the reaction Ru(cymene)(chd)* → Ru(cymene)* + chd* on Ru(10-15) precovered with 5.9 O per nm², 1.69 nm² cell, chd: 1,3-cyclohexadiene, cymene: p-cymene
functional: rev-vdW-DF2
remark: the barrier may be far too high, as the path may not begin at the reactant's lowest pose; the layer rearranges into a higher form than its reference, and a lower one may exist; the search may have missed a lower arrangement of the layer
length of the breaking Ru-C bond in the transition state: 2.91 angstrom
ν_imag of the transition state (magnitude, slab frozen): 56 1/cm
net QTAIM charge on the adsorbate in the transition state: -0.12 e
ZPE correction to Ea,fwd: 0.03 eV